DFT results

## ZrCoC in P-62m, (10-10) surface, 20.6 Å film
LDA results
density of states within about 0.2 eV of the Fermi level: 0.779 states/eV per atom
spin polarisation near the Fermi level: 4.22 %
largest spin moment on one atom: 0.461 μB

## rutile TiO2
GW (G₀W₀@PBEsol) results
calculated band gap: 3.41 eV
observed: band gap 3.05 eV (rutile, approximate)

## La3CoBi in R-3m, rhombohedral
r²SCAN+rVV10 results
density of states within about 0.4 eV of the Fermi level: 0.857 states/eV per atom

## Ta3W4Mo in R3, rhombohedral
r²SCAN+rVV10 results
density of states within about 0.4 eV of the Fermi level: 0.706 states/eV per atom

## Nb3Ru4Al in P4/mmm, tetragonal
PBEsol results
bulk modulus: 241 GPa

## α-Sr2VO4, ruthenium-on-vanadium substitution, sublattice concentration 1/5
PBEsol results
density of states within about 0.4 eV of the Fermi level: 0.245 states/eV per atom
spin polarisation near the Fermi level: 63.84 %
net spin moment of the cell: 2 μB
largest spin moment on one atom: 0.464 μB

## La2PdAl2 in C2/m, Ni substituting for Al (4-fold site), 1 in 12
PBEsol results
density of states within about 0.4 eV of the Fermi level: 0.770 states/eV per atom

## TlTaF6 in R-3, rhombohedral, cadmium-on-thallium substitution, sublattice concentration 1/4
RS-DDH results
calculated gap between filled and empty levels: 3.555 eV
net spin moment of the cell: 1 μB
largest spin moment on one atom: 0.449 μB

## Ti2TaZn6 in P6/mmm, hexagonal
PBEsol+DMFT results
largest lasting moment of a d shell in the paramagnet: 0.408 μB
largest instantaneous moment of a d shell: 1.784 μB
mass enhancement of the quasiparticles: 1.284

## MnFe3Ni4 in P2/m, monoclinic
r2SCAN results
lattice constant a: 4.287 Å
lattice constant b: 2.601 Å
lattice constant c: 8.456 Å

## Ir2CoNi in I4/mmm, tetragonal, zinc-on-cobalt substitution, doped with 20% zinc
r2SCAN results
remark: doubtful
net spin moment of the cell: 16.16 μB

## SrYAgSSe2 in Cmcm, orthorhombic
r2SCAN results
electron effective mass: 0.63 m_e